DFT results

Ni$_2$AuCd in P4/mmm was studied in HSE06, where its lowest optical-branch frequency at the BZ center (negative for an imaginary mode) equals 77.28 cm⁻¹.
Within PET-MAD-S 1.6+D3(BJ) (machine-learned potential), Cu$_2$ZnHfS$_4$ in I$\bar{4}$2m (biaxially strained by +0.8% in the (001) plane) is found to have an E(ε) − E(0) of 0.541 meV per atom and a mean in-plane stress (negative in compression) of 0.560 GPa.
ZrTiSb in P4/nmm was studied in PET-MAD-S 1.6 (machine-learned potential), where its Hill-averaged shear modulus G$_H$ equals 25.72 GPa, its aggregate Young's modulus Y (VRH) equals 71.29 GPa, its elastic constant C$_{11}$ equals 113.4 GPa, its elastic constant C$_{12}$ equals 103.2 GPa, its elastic constant C$_{13}$ equals 83.35 GPa and its elastic constant C$_{33}$ equals 181.5 GPa.
NaCd$_2$GaSeS$_3$ in Cm was studied in r2SCAN, where its mean electronic dielectric constant ε$_∞$ equals 5.043 and its orientationally averaged refractive index in the long-wavelength limit equals 2.246.